When Pt5Pd3Pb2Ge2 (Pmm2) (at 4.5 GPa) is calculated with DFT (PBE), the calculated electronic band gap is 0.00 eV.
We ran DFT (PBE) on paraelectric lithium niobate (ε_biax = +1% in the (0001) plane, all other strains zero) and found that its calculated electronic band gap is 2.44 eV. As measured, unstrained LiNbO3 (R3c) has a band gap of 4.0 eV (approximate).
When ordered In0.5GaAl0.5O3 (R3, no. 146) is calculated with HSE06@PBE, the calculated electronic band gap is 4.33 eV.
When TaYMg2O6 (P4/mmm, no. 123) (in the Mg2ScTaO6 lattice) is calculated with r2SCAN meta-GGA, the calculated electronic band gap is 0.91 eV.
We ran PBE0@PBE on ZnCd2Te3 (Cmc21, no. 36) (ε_biax = +2% in the (010) plane, all other strains zero) and found that its calculated electronic band gap is 2.08 eV.
We ran PBE0 on InB3N4 (P-43m) and found that its calculated electronic band gap is 5.44 eV.
When ordered In0.5Al0.25Ga0.25S0.25Se0.75 (P3m1, no. 156) (-1.6% uniaxial deformation along [1-100]) is calculated with HSE06@PBE, the calculated electronic band gap is 1.44 eV.
We ran DFT (PBE) on ReNiSr2O6 (Fm-3m, no. 225) and found that its calculated electronic band gap is 0.00 eV.
When ordered InGa0.5Al0.5O3 (R3, no. 146) (ε_biax = -4.5% in the (0001) plane, all other strains zero) is calculated with DFT (PBEsol), the calculated electronic band gap is 2.68 eV.
We ran DFT (PBEsol) on Pb5SnC4Ge2 (P3m1, no. 156) and found that its calculated electronic band gap is 0.00 eV.
We ran DFT (PBE) on ordered Ba0.5Sr0.5RuO3 (Fm-3m, no. 225) and found that its calculated electronic band gap is 0.00 eV.
When Nb2TaCN2 (P-6m2, no. 187) (ε_biax = +4.5% in the (0001) plane, all other strains zero) is calculated with PW91, the calculated electronic band gap is 0.00 eV.
When CaS (calcium sulfide) (Fm-3m, no. 225) (in the SrS lattice) is calculated with GW (G0W0@PBE), the calculated electronic band gap is 4.53 eV. In experiments on unstrained CaS (NaCl type, Fm-3m), the band gap is 4.43 eV (single crystal, 2 K, indirect, X conduction band to Γ valence band).
We ran HSE06 hybrid DFT on ordered InP0.5As0.5 (Pmn21, no. 31) and found that its calculated electronic band gap is 0.87 eV.
We ran DFT (PBEsol) on ScVSi2 (Pmn21) and found that its calculated electronic band gap is 0.00 eV.
We ran DFT (PBEsol) on InGa6As7 (R3m) (+1.6% biaxial strain in the (11-20) plane) and found that its calculated electronic band gap is 0.00 eV.